DFT results

formula	space group	system	theory	net magnetic moment μ [μB/atom]
Co4Zn	I4/m	at 4 GPa	GGA-PBEsol	1.2
Fe5Al4Si	P4/mmm, no. 123	-	vdW-DF-cx	0.2